Q: What does PBE0-D3(BJ)//ωB97X-D3(BJ) give for the gas-phase electron-impact dissociative ionization e + HfOF2 → HfF2⁺ + O + 2e (remark: not checked against measurements)?
A: The thermochemical onset at 0 K is 14.38 eV.

Task: estimate the CCSD(T)//ωB97X-D3(BJ) result for the gas-phase ion-pair formation e⁻ + HfO(OH) → Hf(OH)⁺ + O⁻ + e⁻ (remark: not checked against measurements).
Answer: thermochemical onset at 0 K 12.40 eV

Q: What does PBE0-D3(BJ)//ωB97X-D3(BJ) give for the gas-phase dissociative electron attachment e⁻ + SiOF(OH) → SiF(OH) + O⁻ (remark: not checked against measurements)?
A: The thermochemical onset at 0 K is 3.99 eV.

Task: estimate the PBE0-D3(BJ)//ωB97X-D3(BJ) result for the gas-phase dissociative electron attachment e⁻ + Ge(NH2)2 → Ge(NH2) + NH2⁻ (remark: not checked against measurements).
Answer: thermochemical onset at 0 K 2.96 eV

Q: What does r²SCAN-D4//ωB97X-D3(BJ) give for the gas-phase dissociative ionization e⁻ + SnEtCl3 → SnEtCl2⁺ + Cl + 2 e⁻ (remark: not checked against measurements)?
A: The thermochemical onset at 0 K is 11.39 eV.

Q: What does PBE0-D3(BJ)//ωB97X-D3(BJ) give for dissociative electron attachment to gas-phase ClF4 yielding ClF3⁻ + F (remark: not checked against measurements)?
A: The thermochemical onset at 0 K is -2.83 eV.

Task: estimate the PBE0-D3(BJ)//ωB97X-D3(BJ) result for the gas-phase ion-pair formation e⁻ + TiCp2Me2 → TiCpMe2⁺ + Cp⁻ + e⁻ (remark: not checked against measurements).
Answer: thermochemical onset at 0 K 7.97 eV

Task: estimate the ωB97M-V//ωB97X-D3(BJ) result for the gas-phase ion-pair dissociation e⁻ + OsO2F → OsO2⁺ + F⁻ + e⁻ (remark: not checked against measurements; spin-contaminated).
Answer: thermochemical onset at 0 K 11.67 eV

Q: What does CCSD(T)//ωB97X-D3(BJ) give for the gas-phase dissociative ionization e⁻ + ScHEt2 → ScEt2 + H⁺ + 2 e⁻ (remark: not checked against measurements)?
A: The thermochemical onset at 0 K is 16.95 eV.

Q: What does B2GP-PLYP-D3(BJ)//ωB97X-D3(BJ) give for the gas-phase dissociative electron attachment e⁻ + Zr(MeCp)(OMe) → Zr(MeCp) + OCH3⁻ (remark: not checked against measurements; a ground state's spin is unsure; an electronic state is unsure)?
A: The thermochemical onset at 0 K is 4.03 eV.

Task: estimate the ωB97M-V//ωB97X-D3(BJ) result for the gas-phase ion-pair formation e⁻ + C2H2 → C2H⁻ + H⁺ + e⁻ (parent molecule: acetylene) (remark: not checked against measurements).
Answer: thermochemical onset at 0 K 16.12 eV

Task: estimate the r²SCAN-D4//ωB97X-D3(BJ) result for the gas-phase ion-pair formation e⁻ + Ni(CO)3(thf) → Ni(CO)3⁻ + THF⁺ + e⁻ (thf: tetrahydrofuran) (remark: not checked against measurements).
Answer: thermochemical onset at 0 K 8.02 eV

Q: What does B2GP-PLYP-D3(BJ)//ωB97X-D3(BJ) give for the gas-phase electron-impact dissociative ionization e + InHCl → InH⁺ + Cl + 2e (remark: not checked against measurements)?
A: The thermochemical onset at 0 K is 10.60 eV.

Task: estimate the CCSD(T)//ωB97X-D3(BJ) result for the gas-phase EI fragmentation pathway InCl3(CO) + e⁻ → [InCl3]⁺ + CO + 2e⁻ (remark: not checked against measurements).
Answer: thermochemical onset at 0 K 11.45 eV

Q: What does CCSD(T)//ωB97X-D3(BJ) give for the gas-phase dissociative electron attachment e⁻ + MoS → Mo⁻ + S (remark: not checked against measurements)?
A: The thermochemical onset at 0 K is 3.03 eV.

Task: estimate the r²SCAN-D4//ωB97X-D3(BJ) result for the gas-phase dissociative ionization e⁻ + Zn(OSiMe3) → Zn⁺ + OSiMe3 + 2 e⁻ (remark: not checked against measurements).
Answer: thermochemical onset at 0 K 11.48 eV